Simulation summary

HSE06 gives Ti<sub>5</sub>Pd (P4/mmm) a lowest Γ-point phonon frequency excluding acoustic modes (imaginary reported as negative) of 83.45 cm-1.
MACE-MPA-0 (machine-learned potential) predicts that TiVCN (P4mm) (remark: without LO-TO splitting) has a highest-frequency Γ mode without LO–TO splitting of 618 cm-1.
LDA predicts that Ag<sub>2</sub>CdGeS<sub>4</sub> (I-42m) has a mean atomic volume of 21.7 A^3/atom.
HSE06 predicts that Na<sub>4</sub>Ba<sub>3</sub>SrAs<sub>4</sub> (P-43m) has a longitudinal wave speed c<sub>L</sub> in a polycrystal of 3.530 km s⁻¹, a speed of sound (shear waves, polycrystal) of 1.861 km s⁻¹ and a Debye temperature (elastic) of 191.3 K.
rVV10 predicts that ZrTaSeTe<sub>3</sub> (P3m1) (ε<sub>biax</sub> = +1% in the (0001) plane, all other strains zero) has a lowest Γ-point phonon frequency excluding acoustic modes (imaginary reported as negative) of 22.69 cm-1.
PBEsol predicts that KTl3Br4 (Pm-3m) has a B<sub>0</sub> of 20 GPa.
r2SCAN+SOC predicts that CaRu<sub>2</sub>P<sub>2</sub> (Fmmm) has a D(E) averaged from about 0.4 eV below to about 0.4 eV above E<sub>F</sub> of 0.291 states/eV per atom.
PBEsol+DMFT gives NbWMoFe (Imm2) a long-time d-shell moment in the paramagnet (maximum over sites) of 1.152 Bohr magnetons, a largest instantaneous d-electron local moment of 2.058 Bohr magnetons and a m*/m<sub>band</sub> of 2.142.
MS1 predicts that GeSi<sub>4</sub> (I-4m2) (at a pressure of 1.5 GPa) has a mean atomic volume of 20.3 A^3/atom.
PBEsol predicts that Ta5NbC4 (P4/m) (at 1.5 GPa) has a mean atomic volume of 11.8 A^3/atom.
r2SCAN gives Cu3N (Pm-3m) (+3% uniaxial strain along [111]) an energy difference ΔE with respect to the unstrained lattice of 2.139 meV per atom and a uniaxial stress (+ tensile, − compressive) of 1.731 GPa.
HSE06 predicts that HfZr<sub>2</sub> (P-6m2) has a heat of formation of 0.04 eV atom⁻¹.
PBEsol predicts that BaAg2SnS2Te2 (C2) (remark: without LO-TO splitting) has a highest-frequency Γ mode without LO–TO splitting of 329 cm-1.
r2SCAN gives Cs<sub>2</sub>Al<sub>2</sub>P<sub>2</sub>S (C2/m) a low-frequency dielectric constant of 9.7.
HSE06 gives Ga3AlInBi3Sb2 (P1) a mean atomic volume of 31.9 A^3/atom.
r2SCAN predicts that CuAuSn<sub>8</sub> (C222) has a mean atomic volume of 24.7 A^3/atom.